V5Ru3 (space group P4/mmm) by DFT-r2SCAN → D(E) averaged from about 0.2 eV below to about 0.2 eV above E$_{F}$ 1.042 states/eV per atom, modulus of rigidity (Hill average) 100.3 GPa, modulus of elasticity (Hill average) 266.2 GPa, C11 396.2 GPa, C12 210.5 GPa, C13 168.2 GPa